Compound & System & Method & Remark & Quadrupole coupling eQVzz/h of ⁹¹Zr [MHz] & Net spin on the atom (in its Voronoi cell) [electrons] \\
\hline
monoclinic ZrO2 & carbon in an interstitial position (C_i), charge +1, spin 1/2, about C1 symmetry, nucleus: Zr with 7 O at 2.08 to 2.24 Å and 1 C at 2.39 Å, 2.39 Å from the atom with the most spin & PBEsol on HSE06 geometries & this charge is never the stable one & 33.4 & 0.130 \\